Formula  Symmetry  Case  Method  Remark  Defect formation energy [eV]
monoclinic Al₂TaNbO₈  Cm  V_O[0] defect (site 7 of 8), 36-atom supercell, elemental reference states  LDA  doubtful: it includes the strain energy of another functional's geometry  7.33
MgB2C2  Pnnm  neutral C-on-B antisite, 60-atom cell, from the pure elements  MS1  doubtful: it includes the strain energy of another functional's geometry  1.82
trigonal SnGe₃C₂  P3m1  V_Ge[0] defect (site 1 of 3), 24-atom supercell, elemental reference states  WC  doubtful: it includes the strain energy of another functional's geometry  0.35
tetragonal Sr₄PbO₅  I4  Pb_Sr[0] defect, 30-atom supercell, elemental reference states  HSE06  -  3.83
Y6ScAlN8  P2/m  neutral N vacancy (site 4 of 4), 32-atom cell, from the pure elements  LDA  doubtful: it includes the strain energy of another functional's geometry  3.90
monoclinic AgSn₂InTe₄  P2/m  V_Ag[0] defect, 32-atom supercell, elemental reference states  MACE-MPA-0 (machine-learned potential)  -  0.28
Y3Au4Si4  Immm  neutral Si-on-Au antisite (4-fold site), 33-atom cell, from the pure elements  BEEF-vdW  doubtful: it includes the strain energy of another functional's geometry  0.79
rhombohedral Y₃Pd₂  R-3  Hᵢ[0] defect, yttrium-rich, 30 atoms/cell  SevenNet-0 (machine-learned potential)  -  -0.88
trigonal AlB₇P₆As₂  P3m1  Bᵢ[0] defect, 48-atom supercell, elemental reference states  r2SCAN  -  0.91
tetragonal SrMgGaGe₂  I-4m2  V_Mg[0] defect, 25-atom supercell, elemental reference states  PET-OMat-S (machine-learned potential)  -  1.01
V10Si6C  P-31m  neutral V vacancy (site 1 of 3), 34-atom cell, from the pure elements  LDA  doubtful: it includes the strain energy of another functional's geometry  2.44
monoclinic Fe₁₀GaAl₅  C2  Fe_Al[0] defect (next to 10 Fe), 32-atom supercell, elemental reference states  PBEsol  -  1.01